Computed values

- GeSe, sheet, +1.5% biaxial strain in its plane: WC electron effective mass 0.23 m₀
- MoS2, freestanding sheet, uniaxial strain εxx = -1.5%, x ∥ shortest lattice vector: r2SCAN meta-GGA electron effective mass 0.44 m₀
- Cu3Al2YO6 (C2/m): PBE+U electron effective mass 0.56 m₀
- Zr2TiHfO8 (I-42m), +0.75% uniaxial deformation along [001]: r2SCAN meta-GGA electron effective mass 2.98 m₀
- ScYBN3 (Pm): r2SCAN meta-GGA electron effective mass 0.69 m₀
- Al2LuLaO6 (I-42m): r2SCAN meta-GGA electron effective mass 0.69 m₀
- ZnCl2 (R-3m): DFT-LDA electron effective mass 0.34 m₀
- demicheleite-(I) (BiSI) (Pnma), -1.5% uniaxial strain along [100]: r²SCAN+rVV10 electron effective mass 0.35 m₀
- tetragonal ReCsO4 (I41/amd): DFT (PBEsol) electron effective mass 2.50 m₀
- trigonal Cs3Sb2Cl9 (P321), 2 GPa: revPBE+D3(BJ) electron effective mass 0.44 m₀
- Pb2CdMgO4 (Pm), shear strain of +1.8% between the [001] and [010] directions: mBJ electron effective mass 0.65 m₀
- SnHf2GeO8 (Cmm2): DFT (PBEsol) electron effective mass 0.42 m₀
- Pb3ZrTi2O9 (P4mm), -1% biaxial strain in the (001) plane: DFT (PBE) electron effective mass 0.81 m₀
- Ca2Cs2Cl5Br (Cmmm): rev-vdW-DF2 electron effective mass 0.37 m₀
- AlGaInP3 (Imm2), +1% (001) biaxial strain: DFT (PBEsol) (remark: doubtful) electron effective mass 0.16 m₀
- Zn5MgO6 (Cm), +1.2% uniaxial deformation along [100]: PBE+D3 electron effective mass 0.19 m₀
- cubic perovskite ZrBaO3, +3% (001) biaxial strain: DFT (PBE) electron effective mass 0.52 m₀
- cristobalite-type BPO4: mBJ electron effective mass 0.68 m₀
- Cd4PbS4Se (I-4m2), under biaxial strain of +3% in the (100) plane, other dimensions fixed: DFT-LDA electron effective mass 0.18 m₀
- ordered Ge0.1Si0.9 (Cm), +1% uniaxial deformation along [010]: LAK electron effective mass 0.29 m₀
- ordered AlSe0.75S0.25 (P3m1), +3% (0001) biaxial strain: PBE+D3(BJ) electron effective mass 0.67 m₀
- Ga4GeS8 (C2/m): PBE+D3(BJ) electron effective mass 0.15 m₀
- KLiNb2O6 (C2), +2.4% biaxial strain in the (001) plane: rSCAN (remark: doubtful) electron effective mass 2.71 m₀
- Ta2O5 (Cmmm), uniaxial [100] strain of +3%, laterally clamped: r2SCAN meta-GGA (remark: doubtful) electron effective mass 0.44 m₀
- Al4P2AsSb (Cm), +3% uniaxial deformation along [010]: DFT (PBE) electron effective mass 0.36 m₀
- GeSi2O6 (C2), shear strain of +3% between the [100] and [010] directions: DFT (PBE) electron effective mass 0.54 m₀
- ordered SnS1.75Se0.25 (R3m): PW91 electron effective mass 0.38 m₀
- Mg2LaKO4 (P4/mmm), under biaxial strain of +3% in the (001) plane, other dimensions fixed: DFT (PBEsol) electron effective mass 0.32 m₀
- HfBaS3 (P63/mmc): DFT (PBE) (remark: doubtful: the gap is so narrow that the bands may be inverted) electron effective mass 0.17 m₀
- Pb2CsCl5 (I4/mcm): DFT-LDA (remark: doubtful: the result may have an error that comes from the set-up or the analysis) electron effective mass 0.60 m₀
- MoWSeTe3 (P3m1), -1% (0001) biaxial strain: DFT-LDA electron effective mass 0.47 m₀
- ordered Si2.5Ge0.5N4 (Cc), -1.6% uniaxial deformation along [100]: GFN1-xTB (tight binding) electron effective mass 1.02 m₀